Computed values

TiVO4 (space group I-4m2), at 16 GPa; LAK; magnetization M 0.2 μB per atom